DFT results

1. 4H-SiC (P6_3mc, #186), Si(C)–F(i) center, 4H polytype, charge 0, spin 1/2, on the hexagonal site of C, about Cs symmetry, nucleus: F with 4 Si at 1.90 to 2.07 Å, part of the defect, 1.9 Å from the atom with the most spin: HSE06 (remark: this charge is never the stable one; in a test radical the isotropic part was over 25% off the all-electron value) isotropic ¹⁹F hyperfine coupling a 350 MHz, axial ¹⁹F hyperfine coupling b (A∥ = a + 2b) 142 MHz